With DFT-PBEsol, we obtain for trigonal WSrF<sub>6</sub> [#149] (remark: without LO-TO splitting) a highest-frequency Γ mode without LO–TO splitting of 626 cm-1. Calculations on rhombohedral Ga<sub>4</sub>InP<sub>2</sub>As<sub>3</sub> [#160] ((0001) biaxial strain, ε = -1.2%) with DFT-HSE06 yield an out-of-plane strain normal to (0001) of 0.556 %. Calculations on rhombohedral strontium zincate [#166] (external pressure of 6 GPa) with PBEsol+D3(BJ)+U (remark: without LO-TO splitting) yield a highest-frequency Γ mode without LO–TO splitting of 809 cm-1. Calculations on tetragonal Al<sub>2</sub>Pt<sub>2</sub>VTa [#115] with RPA@r2SCAN yield a TaPtAl–VPtAl mixing energy (F-43m endmembers as reference) of 25.41 meV per atom. With DFT-HSE06, we obtain for monoclinic tungsten diarsenide [#12] a min. optical phonon freq. at Γ (imag. as negative) of 123.4 cm-1. With r2SCAN+D3(BJ), we obtain for trigonal ordered PtS<sub>0.75</sub>Se<sub>1.25</sub> [#156] ((0001) biaxial strain, ε = +2%) an average volume per atom of 19.9 Å³/atom. Calculations on rhombohedral CrV<sub>3</sub>Zr<sub>2</sub> [#166] with DFT-PBEsol yield a formation energy of 0.00 eV atom⁻¹. With HSE06+D3(BJ), we obtain for monoclinic CdCa<sub>2</sub>Br<sub>6</sub> [#12] a bulk elastic modulus of 20 GPa. Calculations on Sc2InAl2N5 [R-3m] with PET-MAD-S 1.6 (machine-learned potential) yield a formation energy of -1.39 eV atom⁻¹. Calculations on orthorhombic Mo<sub>2</sub>V<sub>3</sub> [#69] with r2SCAN-L yield an average volume per atom of 14.2 Å³/atom. With rVV10, we obtain for trigonal TiWSe<sub>3</sub>Te [#156] ((0001) biaxial strain, ε = -1.5%) a min. optical phonon freq. at Γ (imag. as negative) of 12.63 cm-1. With evGW0@r2SCAN, we obtain for InSb2O4Br [P4/mmm] a calculated E<sub>g</sub> (direct) of 2.717 eV and an optical transition energy (median) of 6.742 eV. With HISS, we obtain for Ir2Hg5 [C2/m] an average volume per atom of 22.0 Å³/atom. With DFT-r2SCAN, we obtain for tetragonal Zn<sub>2</sub>CdMg<sub>2</sub>Se<sub>5</sub> [#119] an average volume per atom of 25.3 Å³/atom. With DFT-PBEsol, we obtain for ZrAgPdAl [F-43m] a formation energy of -0.53 eV atom⁻¹. Calculations on SrGaBS4 [P4/nbm] with DFT-PBEsol (remark: doubtful) yield a hole effective mass (harmonic mean over directions) of 0.657 m0. Calculations on tetragonal Ru<sub>2</sub>Sc<sub>3</sub>Mg [#123] with PET-OMat-S (machine-learned potential) yield a min. optical phonon freq. at Γ (imag. as negative) of 78.37 cm-1. With PET-OMat-S (machine-learned potential), we obtain for rhombohedral Ga<sub>7</sub>NP<sub>3</sub>As<sub>3</sub> [#160] an elastic stiffness coefficient c<sub>44</sub> of 37.56 GPa, a ν (Hill average) of 0.263, an empirically predicted hardness H<sub>V</sub> of 6.004 GPa, a polycrystalline longitudinal sound velocity of 5.141 km/s, a transverse wave speed c<sub>T</sub> in a polycrystalline solid of 2.914 km/s and a Debye temperature derived from elastic moduli of 351.0 K. Calculations on monoclinic ordered Ga<sub>0.25</sub>Al<sub>0.75</sub>As [#10] with SCAN+rVV10 yield a near-Fermi-level density of states (DOS, window half-width ≈ 0.4 eV) of 0.268 states/eV per atom. With DFT-PBEsol, we obtain for TiCrC2 [R3m] (remark: without LO-TO splitting) a highest-frequency Γ mode without LO–TO splitting of 735 cm-1. With PET-MAD-S 1.6 (machine-learned potential), we obtain for rhombohedral LuCsTeSe [#160] an elastic stiffness coefficient c<sub>44</sub> of 20.81 GPa, a ν (Hill average) of 0.226, a polycrystalline longitudinal sound velocity of 3.231 km/s, a transverse wave speed c<sub>T</sub> in a polycrystalline solid of 1.923 km/s and a Debye temperature derived from elastic moduli of 194.9 K. Calculations on monoclinic Tl<sub>2</sub>NaKBr<sub>4</sub> [#10] with DFT-PBEsol yield a bulk elastic modulus of 19 GPa. Calculations on orthorhombic ordered SnS<sub>1.5</sub>Se<sub>0.5</sub> [#46] ((001) biaxial strain, ε = -1%) with DFT (LDA) yield an average volume per atom of 22.8 Å³/atom. With DFT-PBEsol, we obtain for hexagonal GaTi<sub>4</sub>Ge [#187] (in the Ti<sub>4</sub>GaSn lattice) a min. optical phonon freq. at Γ (imag. as negative) of 109.6 cm-1. With DFT-HSE06, we obtain for Ti4V4C3N [I4mm] a near-Fermi-level density of states (DOS, window half-width ≈ 0.4 eV) of 0.437 states/eV per atom. Calculations on RbY2TlSe4 [P-6m2] with DFT-r2SCAN yield a calculated band gap E<sub>g</sub> of 2.07 eV. With DFT-r2SCAN, we obtain for tetragonal AuNbZr<sub>2</sub> [#123] a near-Fermi-level density of states (DOS, window half-width ≈ 0.2 eV) of 0.973 states/eV per atom, an avg. Fermi velocity v<sub>F</sub> of 3.927 10⁵ m/s, an unscreened plasma energy averaged over polarisation directions of 5.159 eV, an unscreened plasma energy in the basal plane of 5.375 eV, an intraband plasma energy for polarisation parallel to the c axis of 4.695 eV and a direction-averaged ρλ of 8.816 10⁻¹⁶ Ω m². With DFT (LDA), we obtain for hexagonal NbHf<sub>3</sub>C<sub>2</sub>N<sub>2</sub> [#187] (in the Hf<sub>3</sub>ZrC<sub>2</sub>N<sub>2</sub> lattice) a near-Fermi-level density of states (DOS, window half-width ≈ 0.2 eV) of 0.255 states/eV per atom. With PET-OMat-S (machine-learned potential), we obtain for Mg2Zn3S3Te2 [R3m] (+1% uniaxial strain along [1-100]) an average volume per atom of 25.2 Å³/atom. Calculations on Ta2NbCN2 [Pm] (+3% shear strain between [100] and [010]) with DFT-r2SCAN yield a near-Fermi-level density of states (DOS, window half-width ≈ 0.2 eV) of 0.214 states/eV per atom, an E<sub>strained</sub> − E<sub>unstrained</sub> of 4.902 meV per atom and a σ<sub>shear</sub> of 4.485 GPa. Calculations on triclinic CdZnMgSe<sub>2</sub>Te [#1] with DFT-r2SCAN (remark: doubtful) yield a hole effective mass (harmonic mean over directions) of 0.345 m0. With DFT-PBEsol, we obtain for tetragonal ordered Hf<sub>0.5</sub>Zr<sub>0.5</sub>Hg [#99] (remark: without LO-TO splitting) a highest-frequency Γ mode without LO–TO splitting of 174 cm-1.